HSE run on monoclinic Ca2Pd2TeSeO12 (No. 5) finished: mean Se–neighbor distance (6 nearest neighbors) = 1.796 Å, mean Te–neighbor distance (6 nearest neighbors) = 1.921 Å
SOGGA run on CaLaPdAu, thin film exposing the (110) face, ~10 Å thick, outermost Au replaced by Cu finished: theoretical band gap = 0.00 eV